DFT results

Formula & Space group & System & Theory & Remark & Initial-state chemical shift of the zirconium 3d binding energy for one atom 3.2 Å from the centre of the defect, referenced to the perfect lattice [eV] & Initial-state chemical shift of the zirconium 3d binding energy for one atom 3.3 Å from the centre of the defect, referenced to the perfect lattice [eV] & Initial-state chemical shift of the hafnium 4f binding energy for one atom 3.6 Å from the centre of the defect, referenced to the perfect lattice [eV] & Initial-state chemical shift of the zirconium 3d binding energy for one atom 3.6 Å from the centre of the defect, referenced to the perfect lattice [eV] \\
\hline
ordered Hf$_{0.5}$Zr$_{0.5}$O$_2$ & Pc & O-site N next to Hf-site W ($\mathrm{N_{O}}$–$\mathrm{W_{Hf}}$), polar orthorhombic polymorph, (001) planes occupied alternately by hafnium and zirconium, defect of net charge +3 at the oxygen position 2.04 to 2.13 Å from 2 Hf and 2.17 Å from 1 Zr & r²SCAN & such values missed their lab check, which had only other elements & 0.30 & 0.58 & 0.50 & 0.66 \\